First-principles data

Q: What does transition-state theory on r²SCAN+rVV10 give for W(CO)6 adsorbed on a full inhibitor layer of (dimethylamino)trimethylsilane (bound by SiMe3(NMe2) + H* → SiC3H9* + C2H7N; 2.7 per nm²) on amorphous Al2O3 with 7.2 OH per 100 Å² of surface (lateral cell area 1.11 nm², under 10 Pa of gas) (remark: not checked against measurements; one patch of a glass that a learned potential made; the slab has a lower form; with estimated vibrations)?
A: The base-10 logarithm of the equilibrium fractional coverage of the intact adsorbate at 250 °C, without reactions is -7.4.

Q: What does transition-state theory on rev-vdW-DF2//r²SCAN+rVV10 give for tricarbonyl(trimethylenemethane)ruthenium adsorbed on a full inhibitor layer of (dimethylamino)trimethylsilane (bound by SiMe3(NMe2) + H* → SiC3H9* + C2H7N; 3.0 per nm²) on hydroxylated monoclinic ZrO2(-111), with 4.5 bridging OH per nm² (1.33 nm² cell, gas at 10 Pa) (remark: not checked against measurements; with estimated vibrations)?
A: The base-10 logarithm of the equilibrium fractional coverage of the intact adsorbate at 250 °C, without reactions is -10.7.

Q: What does transition-state theory on rev-vdW-DF2//r²SCAN+rVV10 give for bis(ethylcyclopentadienyl)ruthenium adsorbed on a full inhibitor layer of butanoic acid (bound by nPrCOOH + OH* → C4H7O2* + H2O; 3.4 per nm²) on amorphous SiO2 with 4.1 OH per 100 Å² of surface (lateral cell area 1.45 nm², under 10 Pa of gas) (remark: not checked against measurements; one patch of a glass that a learned potential made; the slab has a lower form; with estimated vibrations)?
A: The base-10 logarithm of the equilibrium fractional coverage of the intact adsorbate at 250 °C, without reactions is -7.4.

Task: estimate the transition-state theory on optB88-vdW//r²SCAN+rVV10 result for Mo(C6H6)2 adsorbed on a full inhibitor layer of bis(dimethylamino)dimethylsilane (bound by SiMe2(NMe2)2 → SiC4H12N* + C2H6N*; 1.1 per nm²) on bare TiN(100) slab (lateral cell area 1.78 nm², under 10 Pa of gas) (remark: not checked against measurements; a structure isn't fully relaxed; its electronic state is in doubt; with estimated vibrations).
Answer: base-10 logarithm of the equilibrium fractional coverage of the intact adsorbate at 250 °C, without reactions -5.3

Task: estimate the transition-state theory on r²SCAN+rVV10 result for bis(acetylacetonato)dioxomolybdenum adsorbed on a full inhibitor layer of acetic acid (bound by AcOH → C2H3O* + O* + ½ H2; 3.9 per nm²) on bare Mo(110) surface (lateral cell area 1.54 nm², under 10 Pa of gas) (remark: not checked against measurements; with estimated vibrations).
Answer: base-10 logarithm of the equilibrium fractional coverage of the intact adsorbate at 250 °C, without reactions 0.0

Task: estimate the transition-state theory on rev-vdW-DF2//r²SCAN+rVV10 result for tricarbonyl(1,3-cyclohexadiene)ruthenium adsorbed on bare Ru(0001) surface (lateral cell area 1.01 nm², under 10 Pa of gas) (remark: this method missed its lab check on desorption).
Answer: base-10 logarithm of the equilibrium fractional coverage of the intact adsorbate at 250 °C, without reactions 0.0

Task: estimate the transition-state theory on r²SCAN+rVV10 result for butanethiol adsorbed on bare Cu(110) surface (lateral cell area 1.08 nm², under 10 Pa of gas).
Answer: base-10 logarithm of the equilibrium fractional coverage of the intact adsorbate at 250 °C, without reactions -0.6

Q: What does transition-state theory on HSE06-D3(BJ)//r²SCAN+rVV10 give for tetrakis(dimethylamido)hafnium adsorbed on a full inhibitor layer of aniline (bound by aniline + OH* → C6H6N* + H2O; 3.6 per nm²), less one molecule per cell, on wurtzite CoO(0001) with 5.7 bridging OH per nm² (a model of native cobalt oxide) (lateral cell area 1.40 nm², under 10 Pa of gas) (remark: not checked against measurements; with estimated vibrations)?
A: The base-10 logarithm of the equilibrium fractional coverage of the intact adsorbate at 250 °C, without reactions is -5.5.

Q: What does transition-state theory on ωB97M-V//r²SCAN+rVV10 give for butyltrihydroxysilane adsorbed on amorphous HfO2 with 6.7 OH per 100 Å² of surface (lateral cell area 1.19 nm², under 10 Pa of gas) (remark: not checked against measurements; one patch of a glass that a learned potential made)?
A: The base-10 logarithm of the equilibrium fractional coverage of the intact adsorbate at 250 °C, without reactions is 0.0.

Q: What does transition-state theory on optB88-vdW//r²SCAN+rVV10 give for (1-ethyl-1,4-cyclohexadiene)(ethylbenzene)ruthenium adsorbed on amorphous Si3N4 with surface densities of 4.3 NH2 and 4.3 NH per nm² (lateral cell area 1.16 nm², under 10 Pa of gas) (remark: not checked against measurements; crowded by its periodic images; one patch of a glass that a learned potential made; the slab has a lower form)?
A: The base-10 logarithm of the equilibrium fractional coverage of the intact adsorbate at 250 °C, without reactions is -3.8.

Q: What does transition-state theory on optB88-vdW//r²SCAN+rVV10 give for tetrakis(ethylmethylamido)hafnium adsorbed on a full inhibitor layer of ethanol (bound by EtOH → C2H5O* + ½ H2; 6.7 per nm²), less one molecule per cell, on bare W(110) surface (lateral cell area 1.48 nm², under 10 Pa of gas) (remark: not checked against measurements; the reference layer relaxed to a lower form; with estimated vibrations)?
A: The base-10 logarithm of the equilibrium fractional coverage of the intact adsorbate at 250 °C, without reactions is -7.2.

Q: What does transition-state theory on r²SCAN+rVV10 give for acetic acid adsorbed on Cu2O(100) with 5.6 bridging OH per nm² (a model of copper's native oxide) (1.43 nm² cell, gas at 10 Pa) (remark: not checked against measurements)?
A: The base-10 logarithm of the equilibrium fractional coverage of the intact adsorbate at 250 °C, without reactions is -4.6.

Task: estimate the transition-state theory on rev-vdW-DF2//r²SCAN+rVV10 result for tricarbonyl(1,3-cyclohexadiene)ruthenium adsorbed on OH-terminated a-MoO3 (4.1 OH/nm²) as a model for molybdenum native oxide (lateral cell area 1.46 nm², under 10 Pa of gas) (remark: not checked against measurements; an electron probably moves on adsorption; one patch of a glass that a learned potential made).
Answer: base-10 logarithm of the equilibrium fractional coverage of the intact adsorbate at 250 °C, without reactions -6.5